[r2SCAN ΔSCF on r2SCAN+rVV10 geometries] clean W(110), Cl atom (in Cl2HSi; bonded to Si) of reacted SiHCl3 (split into Cl2HSi (on W) and Cl (on W)), at a coverage of 0.88/nm² (remark: not checked against measurements; other products may be lower): ΔEB(Cl 2p3/2) relative to Si-bonded Cl in SiHCl3 gas with the surface's pre-adsorption work function added = -2.68 eV, Cl 2p3/2 CLS in the initial-state approximation, relative to Cl bonded to Si in gas-phase SiHCl3, after addition of the adsorbate-free slab's work function = -0.27 eV, final-state contribution to the Cl 2p3/2 core-level shift relative to Cl bonded to Si in gas-phase SiHCl3, with the work function of the adsorbate-free surface added = -2.41 eV
[harmonic transition-state theory on rev-vdW-DF2] CH3C(N)NC* → CH3CN* + CN* on Ir(111) (remark: this method missed its lab check on barriers): log10 of the forward rate constant in s⁻¹ at 200 °C = 4.0, log10 of the forward rate constant in s⁻¹ at 300 °C = 5.7, log10 of the forward rate constant in s⁻¹ at 400 °C = 7.0, log10 kb (s⁻¹ per site, unit coverages) at 300 °C = 8.7